{"formula": "clean Mo(110) surface versus an a-SiO₂ surface with 4.1 OH groups per nm²", "case": "initial uptake of tricarbonyl(trimethylenemethane)ruthenium after the inhibitor pyridine (100 Pa; a full layer wherever it stays), precursor at 10 Pa", "xc": "transition-state theory on r²SCAN+rVV10 (no better than guessing on published processes)", "remark": "this method missed its lab check on sticking probabilities; first steps on ideal surfaces, not a film's selectivity; one patch of a glass that a learned potential made; the limits are for a further step that takes 1 s or no time; the reference surface relaxed to a lower form; the slab has a lower form; this approach missed its lab check on selectivity; uptake on Mo(110) may be too high", "lower limit of log_10[R_uptake(Mo(110))/R_uptake(SiO₂)] at 250 °C": -15.8, "lower limit of log_10[R_uptake(Mo(110))/R_uptake(SiO₂)] at 350 °C": -13.5, "upper limit of log10 of the uptake rate on Mo(110) over that on SiO₂ at 250 °C": -14.3, "upper limit of log10 of the uptake rate on Mo(110) over that on SiO₂ at 350 °C": -10.2}